First-principles data

When MgBaPF (P4/nmm) is calculated with r2SCAN+rVV10, the bulk modulus K is 54 GPa.